Simulation summary

DFT (r2SCAN) predicts that the Cr₃RhN(111) surface (Pm-3m) has an E_vac − EF of 4.88 eV.